{"formula": "m-hafnia", "case": "complex formed by Nb at the Hf position and S at the O position (Nb_Hf–S_O), charge -1, spin 1, on the O site with 3 Hf at a mean 2.08 Å, about C1 symmetry, nucleus: Hf with 7 O at 2.05 to 2.26 Å, 3.31 Å from the atom with the most spin", "xc": "r2SCAN on HSE06 geometries", "∫(ρ↑ − ρ↓) dV over the atom's Voronoi cell [electrons]": 0.012}
{"formula": "4H-silicon carbide", "sg": "P6_3mc, hexagonal", "case": "complex formed by F at the C position and vanadium at the Si position, 4H polytype, charge 0, spin 1, on the hexagonal site of Si and the quasi-cubic site of C, about Cs symmetry, nucleus: F with 1 Si at 1.65 Å and 1 V at 1.95 Å, part of the defect, 1.95 Å from the atom with the most spin", "xc": "r2SCAN on HSE06 geometries", "∫(ρ↑ − ρ↓) dV over the atom's Voronoi cell [electrons]": 0.048}